DFT results

ScTlF6 (R-3, #148) by HISS => computed energy band gap 7.49 eV
V2TiSrO8 (P-3m1, #164), (11-20) in-plane biaxial strain of +3.6% by DFT (PBEsol) => computed energy band gap 2.16 eV